Calculated properties

| Compound | Space group | Theory | Result |
|---|---|---|---|
| Zr4InN2 | Cmcm, no. 63 | r2SCAN | Re(ε) at 633 nm 0.34; imaginary part of the dielectric constant at a wavelength of 633 nm 17 |
| KAu3Sn3 | Pmmn, no. 59 | r2SCAN | worst-axis resistivity scaling figure of merit ρ_0 × λ 27.7 ×10⁻¹⁶ Ω m² |